Simulation summary

Calculations on lutetium chromium boride (LuCrB₄) [Cmmm] (no spin) with DFT-r2SCAN yield a density of 8.04 g/cm³, a cohesive energy of 6.12 eV/atom and a states at Fermi level of 0.06 per eV per atom.